First-principles data

tetragonal Ni2CuIn6 (I4/mmm) | DFT-r2SCAN | bulk modulus K: 85 GPa
malayaite (CaSnSiO5) | DFT-r2SCAN | E_b (hydrogenic donor): 45.04 meV | a_B* of a hydrogen-like donor: 11.0 Å | static permittivity ε_s in the screened Coulomb potential of a point charge: 15.2